Simulation summary

optB88-vdW predicts that trigonal TaZrN₂ (No. 156) (P = 1.5 GPa) has a volume of 14.1 Å³ per atom.